DFT results

orthorhombic Zn2PdBa [Cmcm], Ag_Pd center, 1/8 substitution by SevenNet-0 (machine-learned potential) (remark: doubtful: it relaxed to a cell whose proportions differ from the given one's by over 8%) => energy of substitution 0.97 eV